[r²SCAN+U] AsCrO6Pb (P312): hole mass (in the ab plane) = 0.92 m_e, hole mass (along c) = 0.50 m_e
[r²SCAN+rVV10] BiNa2Se4Tl (P2/m): hole mass (along b) = 0.48 m_e, hole mass (at 17° from the normal to the bc plane) = 0.89 m_e, hole mass (at 17° from c) = 3.2 m_e
[r²SCAN+U] Cr2O12P3Te (Cc): hole mass (at 13° from the normal to the ab plane) = 7.7 m_e, hole mass (along b) = 23 m_e, hole mass (at 13° from a) = 30 m_e
[r²SCAN+U+rVV10] Cl6CrInSc (C2): hole mass (at 9° from [10−1]) = 4.8 m_e, hole mass (along b) = 12 m_e, hole mass (at 10° from [101]) = 29 m_e
[DFT (r2SCAN)] Bi2HfO6Sr (R3): hole mass (in the ab plane) = 4.8 m_e, hole mass (along c) = 15 m_e
[r²SCAN+rVV10] SrSeS2 (C2/c): hole mass (at 3° from [10−1]) = 1.5 m_e, hole mass (along b) = 1.8 m_e, hole mass (at 4° from [101]) = 4.2 m_e
[r²SCAN+rVV10] C6H4Cl3N (P2_1): hole mass (along b) = 15 m_e
[DFT (r2SCAN)] RbKFe4S6 (Amm2): hole mass (along a) = 3.8 m_e, hole mass (along c) = 16 m_e, hole mass (along b) = 17 m_e
[DFT (r2SCAN)] O9Se3Y2 (P6_3/m): hole mass (in the ab plane) = 7.2 m_e, hole mass (along c) = 34 m_e
[r²SCAN+rVV10] ClNRb (P2_1/c): hole mass (along c) = 2.2 m_e, hole mass (along b) = 2.3 m_e
[r²SCAN+rVV10] C17H18N2O3 (P-1): hole mass (at 18° from [10−1]) = 5.1 m_e, hole mass (at 13° from a) = 13 m_e, hole mass (at 18° from the normal to the ac plane) = 44 m_e
[r²SCAN+rVV10] AsGa2Se4 (P4/nnc): hole mass (in the ab plane) = 0.65 m_e, hole mass (along c) = 4.4 m_e